DFT results

crystal & case & method & remark & result \\
\hline
Ge impurity at the Σ9 (221)[1$\bar{1}$0] symmetric tilt grain boundary in body-centered cubic Mo & one impurity atom per 0.89 nm² & RPBE & only its sign in r2SCAN was checked against measurements & Rice-Wang ΔW$_{sep}$ per solute, most favorable free-surface site on either side of the fracture (< 0 embrittling) -0.91 eV \\
interstitial F at the coincidence interface of Si-terminated NiSi2(111) with Si-terminated 3C-SiC(111) & one solute atom per 1.13 nm², matched at 9:13 surface cells, rotated by 13.9°, SiC strained by 2.9% and 2.9% & PBEsol & the same calculation in r2SCAN missed its lab check; an idealized interface, with no sites tried inside the SiC; the conductor would break within itself first & effect of solute on work of separation, per solute atom, Rice-Wang (positive = cohesion-enhancing, negative = embrittling), NiSi$_2$-side fracture surface carrying the solute -1.88 eV \\